Calculated properties

When the Si_{Hf}-Cuᵢ associate in monoclinic HfO₂ (charge 0, spin 1/2, about C1 symmetry, nucleus: O with 1 Si at 1.64 Å and 2 Hf at 2.08 to 2.19 Å, 3.1 Å from the atom with the most spin) is calculated with HSE06, the net p spin on the atom (in its PAW sphere) is 0.022 electrons.
When an O vacancy near the interface of SiO2 on the polar faces of GaN (6.1 Å into the amorphous SiO2 from interface 1, the Ga face, (0001), of GaN against SiO2, total charge 0, reaction: Si-Si + a free H atom → Si• + H-Si, or a bridge of H) is calculated with LC-ωPBE (remark: one path at one site in one model; the start is hardly a minimum; not checked against measurements), the forward barrier is 0.03 eV and the reaction energy (final less initial state) is -2.10 eV.
We ran DD-RSH-CAM on a Bᵢ center in ordered Ga₀.₂₅Al₀.₇₅P [P4̄3m] (an ordered alloy) (remark: a lower state may be missing; this method missed its lab check) and found that its highest stable charge is 3 e and its lowest stable charge is -1 e.
We ran ωB97X-D3(BJ) on gaseous Cr(C2Me2)(CO)4⁺ (doublet, cation of: (2-butyne)tetracarbonylchromium) and found that its Hirshfeld charge on the Cr atom is 0.38 e, its Hirshfeld charge on the 2-butyne ligand is 0.19 e, its least positive Hirshfeld charge on one carbonyl ligand is 0.07 e, its most positive Hirshfeld charge on one carbonyl ligand is 0.15 e, its Hirshfeld spin population on the Cr atom is 0.84 and its Hirshfeld spin population on the 2-butyne ligand is -0.02.